First-principles data

Task: estimate the DFT (r2SCAN) result for ZrN (space group P63/mmc) (remark: doubtful).
Answer: mean magnitude of the group velocity on the Fermi surface 4.747 10⁵ m/s

Q: What does r2SCAN+D3(BJ) give for a 2D slab of Bi6Te5SSe3 (remark: doubtful)?
A: The electron affinity χ is 4.96 eV.